Crystal  Symmetry  Method  Largest atomic moment [μB]  Magnetisation [T]  Size of the spin polarisation at Fermi level [%]
CeCu4Al2  I4/mmm  DFT-r2SCAN  0.72  0.00  0.00